DFT results

Calculations on ScInAl2O6 (R3) with PBEsol (remark: doubtful: it includes the strain energy of another functional's geometry) yield an energy of mixing from ScAlO3 and InAlO3 in the R3c structure of 4.789 meV/atom.